Computed values

formula & symmetry & system & method & remark & result \\
\hline
orthorhombic Na2KP & Pmmn, No. 59 & (001)-plane biaxial strain: -0.75% & PBEsol & without LO-TO splitting & highest phonon wavenumber at q = 0 (without LO–TO splitting) 233 cm-1 \\
tetragonal W3Ta & P4/mmm, No. 123 & - & r2SCAN+rVV10 & - & V/N 16 Å3/atom \\